Computed values

Calculations on CdSc4C2S (P-6m2) with DFT (r2SCAN) yield a V/N of 17 A^3/atom.
Calculations on AlB4N5 (No. 119) with DFT-PBEsol yield a V/N of 7 A^3/atom.